PtSSe in P-3m1, No. 164, nanosheet, 2-layer | HSE06+D3(BJ) (remark: doubtful: this k-mesh is coarse for a metal) | EA: 5.3 eV
A15 Mo3Al in Pm-3n, Zr substituting for Al, 1 in 8 | PET-OMAD-S (machine-learned potential) | substitution energy E<sub>sub</sub>: 2.0 eV
Ag<sub>5</sub>Pd<sub>2</sub> in C2/m, No. 12, neutral Pd antisite on the Ag site (site 1 of 3), cell size N<sub>atoms</sub> = 28 | DFT-r2SCAN | N(E) within ~0.4 eV of E<sub>F</sub>: 0.262 states/eV per atom
SnCu<sub>2</sub>Sc<sub>2</sub> in P4/mbm, No. 127, (100) slab, film 7.1 angstroms in thickness | DFT-HSE06 | WF: 3.5 eV
AuSnAs in P3m1, (11-20) surface, 5.9 Å film | DFT-r2SCAN | WF: 4.7 eV
Y<sub>8</sub>Ge<sub>3</sub>SbTe<sub>4</sub> in R-3m, No. 166, neutral interstitial N atom, 32-atom supercell, referenced to the pure elements | DFT-PBEsol | defect formation enthalpy ΔH<sub>f</sub>: -0.3 eV
Pt<sub>2</sub>RuSc<sub>3</sub> in P4/mmm, No. 123, (110) slab, film 9.3 angstroms in thickness | DFT-r2SCAN (remark: doubtful) | N(E) within ~0.2 eV of E<sub>F</sub>: 0.473 states/eV per atom
CuRhCa<sub>3</sub> in Pmmn, No. 59, (001) slab, film 12.9 angstroms in thickness | optB88-vdW | N(E) within ~0.2 eV of E<sub>F</sub>: 0.415 states/eV per atom
Al<sub>2</sub>Ru<sub>3</sub>Ti in P4/mmm, No. 123, neutral Ti antisite on the Al site, 24-atom supercell, referenced to the pure elements | DFT-r2SCAN | defect formation enthalpy ΔH<sub>f</sub>: -0.5 eV
AlCu<sub>2</sub>Ca in P6<sub>3</sub>/mmc, No. 194, neutral Cu antisite on the Al site, cell size N<sub>atoms</sub> = 32 | DFT-PBEsol | N(E) within ~0.4 eV of E<sub>F</sub>: 0.457 states/eV per atom
sodium azide (NaN<sub>3</sub>) in R-3m, No. 166, C incorporated on the N sublattice (4-fold site), sublattice concentration 1/39 | AM05 | net spin magnetisation per cell: 1 Bohr magnetons | maximum spin magnetic moment on a single atom: 0.366 Bohr magnetons
Sn<sub>2</sub>Ni<sub>3</sub>CoY<sub>4</sub> in Cm, No. 8 | DFT-HSE06 | theoretical E<sub>g</sub>: 0.0 eV
Pt<sub>3</sub>TeS<sub>4</sub>Se in R3, No. 146, nanosheet, 1-layer-thick film | HSE06+D3 (remark: doubtful) | EA: 3.7 eV
W2CrSe4Te2 in P3m1, neutral Te-on-W antisite (site 2 of 2), 36-atom cell, from the pure elements | optB88-vdW (remark: doubtful: it includes the strain energy of another functional's geometry) | defect formation enthalpy ΔH<sub>f</sub>: 5.4 eV
Cs2Cd2OSe2 in C2/m | DFT-r2SCAN | direction-averaged hole mass m<sub>h</sub> (harmonic mean): 0.750 mₑ
ZnCdMgTe<sub>3</sub> in Imm2, No. 44 | DFT-PBEsol | E<sub>f</sub>: -0.5 eV per atom